{"compound": "α-cristobalite SiO2(101) with 4.9 single silanols per nm²", "system": "etch step (*O)3SiF + CF2(g) → (*O)2SiF-CF2-*O (CF2 inserting into the Si-O back bond), 1.63 nm² cell", "method": "transition-state theory on r2SCAN+rVV10", "remark": "this method missed its lab check on barriers", "log10 of the forward rate per vacant site (s⁻¹) from the gas at a reactant partial pressure of 1 Torr and 25 °C": -5.2, "log10 of the forward rate per vacant site (s⁻¹) from the gas at a reactant partial pressure of 1 Torr and 250 °C": -2.6, "log10 of the forward rate per vacant site (s⁻¹) from the gas at a reactant partial pressure of 1 Torr and 600 °C": -1.1, "common logarithm of the rate coefficient in s⁻¹ for crossing the barrier from the adsorbed state at 25 °C": -0.8, "common logarithm of the rate coefficient in s⁻¹ for crossing the barrier from the adsorbed state at 250 °C": 4.3, "common logarithm of the rate coefficient in s⁻¹ for crossing the barrier from the adsorbed state at 600 °C": 7.0}
{"compound": "Si(001)-(2×1) with all other surface sites capped by Cl", "system": "reaction SiH2Cl2(g) → SiHCl2* + H* (dissociative adsorption) at the two atoms of one dimer (bare Si and bare Si), in-plane supercell area 2.36 nm²", "method": "transition-state theory on r2SCAN+rVV10", "remark": "this method missed its lab check on barriers", "log10 of the rate in s⁻¹ per unoccupied site for gas-phase reactant at 1 Torr crossing the barrier at 400 °C": 2.8, "log10 of the rate in s⁻¹ per unoccupied site for gas-phase reactant at 1 Torr crossing the barrier at 600 °C": 2.5, "log10 of the rate in s⁻¹ per unoccupied site for gas-phase reactant at 1 Torr crossing the barrier at 800 °C": 2.3, "log10 of the rate in s⁻¹ per unoccupied site for gas-phase reactant at 1 Torr crossing the barrier at 1000 °C": 2.2, "log10 of the rate coefficient in s⁻¹ for crossing the barrier out of the adsorbed state at 400 °C": 9.9, "log10 of the rate coefficient in s⁻¹ for crossing the barrier out of the adsorbed state at 600 °C": 10.4}
{"compound": "Si₀.₅Ge₀.₅(100)(2×1) with two Cl per dimer (one on each atom)", "system": "etch step (*Ge)(*Si)GeCl2 + Cl2(g) → (*Si)GeCl3 + *GeCl (Cl2 breaking the Ge-Ge back bond; once the site has reacted with 1 Cl2), at the Ge that starts bonded to Cl at 2.18, Cl at 2.27, Si at 2.44 and Ge at 2.52 Å, whose 2.52 Å bond breaks, 1.22 nm² cell", "method": "transition-state theory on rev-vdW-DF2//r2SCAN+rVV10", "remark": "r2SCAN+rVV10 missed its lab check on barriers; a lower path may exist; includes the strain of a crowded layer; one random arrangement of the alloy", "log10 of the forward rate per vacant site (s⁻¹) from the gas at a reactant partial pressure of 1 Torr and 25 °C": -3.0, "log10 of the forward rate per vacant site (s⁻¹) from the gas at a reactant partial pressure of 1 Torr and 250 °C": -0.6, "log10 of the forward rate per vacant site (s⁻¹) from the gas at a reactant partial pressure of 1 Torr and 600 °C": 0.8}